Simulation summary

- amorphous InGaZnO4 of low density (5.24 g/cm³), In atom (bonded to 6 O; to 5 O without the defect; 1.99 Å from the defect) at an O vacancy (charge +2; the missing O was bonded to 2 In and 1 Zn; nearest metals In at 2.0 Å, In at 2.1 Å, Zn at 2.3 Å, Ga at 3.1 Å and Zn at 3.2 Å): HSE06 on r²SCAN geometries (remark: such values missed their lab check, which had only other elements; a learned potential made the glass; includes a lasting rearrangement of the glass) ¹¹⁵In NQCC (C_Q) 360 MHz